Calculated properties

crystal	symmetry	case	method	remark	result
clean Ag(111)	-	ordered monolayer of the alkyne C8H6 (R-C≡CH → RCC* + ½ H2, R = phenyl), 3.97 molecules per nm², 2 per cell	optB88-vdW on rev-vdW-DF2 geometries	not checked against measurements	per-molecule reaction energy ΔEr (from the uncoated surface and gaseous reactant, ΔEr < 0 favorable) -0.53 eV
(111)-oriented silicon with hydrogen surface termination outside the reaction site	-	band of the scissor of BH2 bonded to Si (one mode per cell) at the reacting site after the step BH3(g) → BH2* + H* (at two neighbouring top atoms (bare Si and bare Si)), 1.2 nm² cell	rev-vdW-DF2	the product may have lower forms	ν̃_harm 1104 cm-1
amorphous Ga-Zn-O with Ga:Zn = 1:5	-	Zn atom (bonded to 4 O; 3.18 Å from the defect) at an O vacancy (charge 0; the missing O was bonded to 1 Ga and 2 Zn; nearest metals Ga at 1.5 Å, Zn at 1.5 Å, Zn at 1.8 Å, Ga at 3.1 Å and Zn at 3.2 Å)	DFT-r2SCAN	such values missed their lab check; a learned potential made the glass	nuclear quadrupole coupling constant C_Q of ⁶⁷Zn 41.6 MHz; electric field gradient asymmetry parameter 0.24
tetragonal BaTiO₃	-	platinum replacing titanium, in the growth that favours it most, with chemical potentials relative to the elements of -0.12 eV for Pt and -8.43 eV for Ti	r²SCAN with HSE06 band edges	the perfect host is probably unstable at 0 K; not checked against measurements	formation energy in the +2 charge state with the Fermi level at the valence band maximum -1.52 eV; formation energy in the +1 charge state with the Fermi level at the valence band maximum -0.74 eV; formation energy in the 0 charge state with the Fermi level at the valence band maximum 0.16 eV; formation energy in the -1 charge state with the Fermi level at the valence band maximum 2.71 eV; formation energy in the -2 charge state with the Fermi level at the valence band maximum 5.46 eV; energy of defect formation with the Fermi level at the gap centre 0.16 eV
a free-standing (101) film of 6 cation layers cut from tetragonal (P42/nmc) HfO2	-	indexed on a 3.6 × 3.6 × 5.2 Å cell, bare, doped with 1 La for Hf and 1 F for O per 45 Å² cell, dopants in the outermost cation layer	r²SCAN+rVV10	not checked against measurements; the doped film is only metastable	mean doping-induced bond-vector change in cation layer 1 from the dopant-side face 0.38 angstrom; mean doping-induced bond-vector change in cation layer 2 from the dopant-side face 0.12 angstrom; mean doping-induced bond-vector change in cation layer 3 from the dopant-side face 0.04 angstrom; mean doping-induced bond-vector change in cation layer 4 from the dopant-side face 0.02 angstrom; mean doping-induced bond-vector change in cation layer 5 from the dopant-side face 0.01 angstrom; mean doping-induced bond-vector change in cation layer 6 from the dopant-side face 0.01 angstrom
amorphous In-Ga oxide (In:Ga = 1:5)	-	O atom (neighbours Ga at 1.83 Å (which has 5 O), Ga at 2.00 Å (5 O), In at 2.08 Å (6 O); 2.41 Å from the defect) at interstitial H (charge -1; as H on metal; nearest metals Ga at 1.5 Å, Ga at 2.7 Å, Ga at 2.8 Å, Ga at 2.9 Å and Ga at 3.1 Å)	r²SCAN ΔSCF	not checked against measurements; a learned potential made the glass; usually not the lowest form at this charge; without the cell's charged background, about 0.2 eV higher per unit of positive charge	EB(O 1s) − ⟨EB(O 1s, defect-free film)⟩ -0.15 eV
reactant complex of the gas-phase ligand exchange TaI5 + Al(N(CH3)2)3 → Ta(N(CH3)2)I4 + Al(N(CH3)2)2I	-	singlet	ωB97X-D3(BJ)	-	Ta–I distance (bond broken in the reaction) 2.66 angstrom; Ta-I MBO (bond broken on reaction) 1.14; Al–N distance (bond broken in the reaction) 1.79 angstrom; Al-N MBO (bond broken on reaction) 1.10; Ta–N distance (bond formed in the reaction) 4.14 angstrom; Mayer bond order for the tantalum–nitrogen bond established in the course of the reaction 0.02
a-InGaZnO (In:Ga:Zn = 2:1:3)	-	O atom (bonded to 1 Ga and 3 Zn; 3.24 Å from the defect) at an O vacancy holding one H (charge -1; as H on metal; the missing O was bonded to 3 In; nearest metals In at 2.1 Å, In at 2.6 Å, In at 2.6 Å, Ga at 2.6 Å and Ga at 3.1 Å)	DFT-r2SCAN	not checked against measurements; a learned potential made the glass; the structure isn't a minimum in HSE06; it may ionize in a larger cell; metals trap two of the electrons, and in HSE06 such forms are almost never as stable as charge +1; without the cell's charged background, about 0.2 eV higher per unit of positive charge; with the core hole its sign may differ	O 1s binding energy shift in the initial-state approximation, relative to the O mean in the pristine film -0.12 eV; initial-state O 1s core-level binding energy shift relative to the same atom in the defect-free structure -0.07 eV
wurtzite GaN	P63mc	B on Ga's site next to interstitial Li, charge +1, Cs symmetry, local vibrational mode: the 6th highest of 9, in a phonon gap	DFT-r2SCAN	-	mode kinetic energy fraction on N at 1.79 Å from the defect's B 0.27; fractional contribution of the defect's boron atom to the kinetic energy of the mode 0.18; mode kinetic energy fraction on N at 1.58 Å from the defect's B 0.13; mode kinetic energy fraction on N at 1.67 Å from the defect's B 0.12; mode kinetic energy fraction on N at 1.69 Å from the defect's B 0.12
reactant complex of the gas-phase abstraction Rh(EtCp)(chd) + Br → Rh(cyclo[CH2CHCHCHCHCH])(EtCp) + HBr	-	doublet; chd: 1,3-cyclohexadiene	r²SCAN-D4//ωB97X-D3(BJ)	not checked against measurements	enthalpy relative to the separated reactants at 298 K -145.9 kJ/mol
(101)-oriented α-cristobalite SiO₂ with a single-silanol surface concentration of 4.9 × 10¹⁴ cm⁻²	-	surface O atom (bonded to Si, and to In of the adsorbate; 0.3 Å below the adsorbate-free surface's top heavy atom) beside the adsorbed product of the step O-InMe2* → O-In(CH2)* + CH4 (earlier: InMe3 binds at O-H and loses Me as CH4), coverage 0.61 per nm²	r²SCAN+rVV10	the product may have lower forms	r(O-Si) 1.61 angstrom; O–In bond length to the adsorbate 2.03 angstrom
amorphous-phase As₂Se₃	-	one HF molecule, at one cell's lowest site, centred 2.92 Å from the nearest atom of the undisturbed glass, closest contact H to Se 2.23 Å	PBE0-D3(BJ) on r²SCAN+rVV10 geometries	not checked against measurements; a learned potential made the glass	E_sol (vs. free gas, < 0 if bound) -0.47 eV
a-InGaZnO (In:Ga:Zn = 2:3:1)	-	O atom (bonded to 1 In and 2 Ga at 1.86 to 2.10 Å), defect-free, quenched sample 3	DFT-r2SCAN	such values missed their lab check; a learned potential made the glass	¹⁷O quadrupolar coupling constant C_Q 4.05 MHz; electric field gradient asymmetry parameter 0.29
a-InGaZnO (In:Ga:Zn = 1:2:1)	-	O atom (bonded to 1 In, 2 Ga and 1 Zn; to 1 In and 2 Ga without the defect; 1.97 Å from the defect) at an O vacancy with one H 3.9 Å away (charge -1; as H on metal; the missing O was bonded to 1 In and 2 Ga; the metals nearest to the vacant site are In at 1.4 Å, Ga at 1.7 Å, Zn at 2.2 Å, Ga at 2.8 Å and Zn at 3.6 Å)	HSE06 on r²SCAN geometries	such values missed their lab check; a learned potential made the glass; metals trap two of the electrons, and in HSE06 such forms are almost never as stable as charge +1	¹⁷O quadrupolar coupling constant C_Q 3.63 MHz
clean Cu(100)	-	surface Cu atom (bonded to 8 Cu, and to C of the adsorbate; 0.1 Å above the adsorbate-free surface's top heavy atom; one of 2 alike) beside the adsorbed product of the step ZnEt2 → ZnEt* + Et*, coverage 0.99 per nm²	PBEsol ΔSCF on r²SCAN+rVV10 geometries	its lab check passed, but had no case like this; the product may have lower forms	Cu 2p3/2 binding energy (referenced to the Fermi level, calibrated to one measured line) 932.55 eV; Cu 2p3/2 relative binding energy (substrate line set to zero) -0.26 eV
ZrCl₂(NiPr₂)⁻ + Cl dissociation channel of electron attachment to an isolated ZrCl₃(NiPr₂) molecule	-	-	B2GP-PLYP-D3(BJ)//ωB97X-D3(BJ)	not checked against measurements	thermodynamic threshold (T = 0 K) 4.42 eV
gas-phase ligand exchange SiH(N(CH₃)₂)3 + Zn(C₂H₅)₂ ⟶ Si(CH₂CH₃)(N(CH₃)₂)3 + ZnH(C₂H₅)	-	-	transition-state theory with Eckart tunneling on PBE0-D3(BJ)//ωB97X-D3(BJ)	not checked against measurements	log₁₀ of the second-order rate constant (cm³ molecule⁻¹ s⁻¹) in the infinite-pressure limit at 100 °C -30.7; log₁₀ of the second-order rate constant (cm³ molecule⁻¹ s⁻¹) in the infinite-pressure limit at 200 °C -27.8; log₁₀ of the second-order rate constant (cm³ molecule⁻¹ s⁻¹) in the infinite-pressure limit at 300 °C -25.9; log₁₀ of the second-order rate constant (cm³ molecule⁻¹ s⁻¹) in the infinite-pressure limit at 400 °C -24.6
hydroxyl-terminated hexagonal La₂O₃(0001) with a surface OH density of 10.0 nm⁻²	-	C atom (in C9H24HfN3; bonded to 2 H, N and C; one of 3 alike) of the adsorbed product of the step O-H* + Hf(NEtMe)4 → O-Hf(NEtMe)3* + HNEtMe, coverage 0.83 per nm²	HSE06 ΔSCF on r²SCAN+rVV10 geometries	not checked against measurements; one of several forms of this termination; the surface is metastable, as it has a lower form; the product may have lower forms; a little less sure, as it converged slowly	ΔBE(C 1s) vs. gas-phase TEMAHf (reference C bonded to 2 H, N and C) -1.41 eV
Si0.5Ge0.5(100), with OH on each dimer's Si and H on its Ge, on alternate sides of the row	-	reaction O-H* + Si2Cl6 → O-Si(SiCl3)Cl2* + HCl (first ligand exchange; SiCl3 = trichlorosilyl), 1.22 nm² cell	transition-state theory on ωB97M-V//r²SCAN+rVV10	r2SCAN+rVV10 missed its lab check on barriers; one random arrangement of the alloy	log₁₀ of the first-order rate constant for reaction from the adsorbed state, in s⁻¹, at 300 °C 6.6; log₁₀ of the first-order rate constant for reaction from the adsorbed state, in s⁻¹, at 400 °C 7.4
gas-phase reaction RhCp(CO)2 + HBr = RhBr(CO)₂ + CpH	-	-	ωB97X-D3(BJ)	-	activation entropy ΔS‡ at 298 K and 1 bar for the singlet pathway from isolated reactants -148.4 J/(mol K); ZPVE term in the enthalpy barrier for the singlet channel with respect to infinitely separated reactants -2.1 kJ/mol
a-InGaZnO (In:Ga:Zn = 1:1:4)	-	O atom (neighbours Zn at 1.95 Å (which has 4 O), Zn at 2.04 Å (3 O), Zn at 2.05 Å (4 O), In at 2.14 Å (5 O); 2.53 Å from the defect) at an O vacancy holding one H (charge +1; as H on metal; the missing O was bonded to 1 In and 3 Zn; nearest metals Zn at 1.8 Å, Zn at 1.8 Å, Zn at 2.0 Å, In at 2.4 Å and Ga at 3.6 Å)	HSE06 on r²SCAN geometries	such values missed their lab check; a learned potential made the glass	¹⁷O quadrupolar coupling constant C_Q -2.33 MHz; electric field gradient asymmetry parameter 0.79
clean Al(111)	-	band of the antisymmetric C-H stretch of CH3 bonded to N (the higher in wavenumber of 2 such; 10 modes per cell) at the reacting site after the step Hf(NMe2)4 → Hf(NMe2)3* + NMe2*, 1.1 nm² cell	r²SCAN+rVV10	the product may have lower forms	⟨d⟩ of the stretching bonds 1.096 angstrom; bond-projected interatomic force constant in Cartesian coordinates 28.7 eV/Å²
FE Hf₀.₅Zr₀.₅O₂(111) (Pca2_1) between (111)-oriented platinum plates with no voltage across them	-	6 cation planes thick, ordered alloy, fcc Pt strained to fit the film, abrupt single-domain model, polarization counted from cubic fluorite, with 1/2 N added for each outermost cation at its top interface, polarized toward the top interface	LDA on r²SCAN+rVV10 geometries	the same calculation in HSE06 missed its lab check; an electrode reconstructed	electron barrier Φe at the interface with negative bound polarization charge 2.04 eV; Schottky barrier for electrons ΦBn (P toward the contact) 1.78 eV; hole SBH at the interface on the tail side of the polarization vector 1.96 eV; φBp at the interface where P points from the film into the electrode 2.22 eV
the reaction SiICH3* → SiCH3* + I* on Si-terminated C49-TiSi2(021) (axes a < c < b)	-	-	RPBE//rev-vdW-DF2	only an estimate, as no saddle converged	ETS − EIS, with the adsorbed reactant as initial state 0.40 eV
TiB₂	P6/mmm	interstitial platinum diffusion	DFT-r2SCAN	not checked against measurements	barrier to migration parallel to the (001) plane 2.35 eV; barrier to long-range 3D migration 3.27 eV; energy of the true interstitial relative to the lowest-energy configuration, in which it occupies a host site 1.88 eV; activation energy for migration as a true interstitial, with no stop on a host atom's site 0.48 eV
bare Rh(111)	-	ordered monolayer of the phosphonic acid C11H25O3P (R-PO(OH)2 → RPO3H* + ½ H2, R = undecyl), 4.02 molecules per nm², 1 per cell	optB88-vdW on rev-vdW-DF2 geometries	not checked against measurements	per-molecule reaction energy ΔEr (from the uncoated surface and gaseous reactant, ΔEr < 0 favorable) -2.82 eV
AlN (P63mc) with Se on 6.25% of the N sites (3.0×10²¹ cm⁻³)	-	periodic array of neutral dopants, at the undoped r2SCAN lattice, no spin-orbit coupling	HSE06 on r²SCAN geometries	not checked against measurements; the structure may be peculiar to so small a cell	shift due to doping of the lowest-energy majority-spin level arising from the splitting of the valence band maximum (VBM) -1.299 eV; spectral weight of the lowest majority-spin VBM-derived level 8 %; energy of the second-lowest majority-spin VBM-derived level relative to the undoped VBM 0.060 eV; spectral weight of the second-lowest VBM-derived level (majority spin) 87 %
α-Al2O3	R-3c	Hf on Al's site next to interstitial O, charge +1, atom: O with 1 O at 1.43 Å, 1 Al at 1.73 Å and 1 Hf at 2.25 Å, part of the defect	r²SCAN ΔSCF	such values missed their lab check	ΔEB(O 1s) relative to the perfect crystal 1.99 eV; O 1s initial-state CLS vs. defect-free bulk 2.17 eV; final-state relaxation contribution to the O 1s BE shift from the perfect-lattice value -0.18 eV
gaseous GeH3(OH)	-	name: hydroxygermane	binary-encounter-Bethe (BEB) theory on G0W0 levels//ωB97X-D3(BJ)	not checked against measurements	Maxwellian EII rate coefficient at kT_e = 2 eV 9.4e-17 m³/s; Maxwellian EII rate coefficient at kT_e = 3 eV 9.8e-16 m³/s; Maxwellian EII rate coefficient at kT_e = 5 eV 7.5e-15 m³/s; Maxwellian EII rate coefficient at kT_e = 10 eV 4.3e-14 m³/s
isolated Sb adatom on the bare ZrN(100) surface	-	-	r²SCAN+rVV10	this method missed its lab check on barriers; the program warned about an electronic state	ΔE_hop, easy direction 0.849 eV
4H-SiC	-	complex formed by silicon on the carbon site and magnesium replacing silicon, 4H polytype, charge +4, Cs symmetry	DFT-r2SCAN	further local modes may be missing	mean separation of the defect's silicon atom from 3 neighbouring carbon atoms 1.844 angstrom; total spin magnetic moment 0 μ_B
initially bare cubic TaN(100), then modified (N replaced by 3 F: 5.2 per nm²)	-	recoil ejection of F from the surface, kick along the outward normal to the F atom, which has 2 F-Ta bonds to the surface and is outermost, 0.77 nm² cell at 0 K	DFT-r2SCAN	-	average F-Ta bond length to the surface before the kick 2.16 angstrom; q_Bader of the kicked F (before the kick) -0.74 e; mean Bader charge on the bonded Ta neighbors before the kick 1.33 e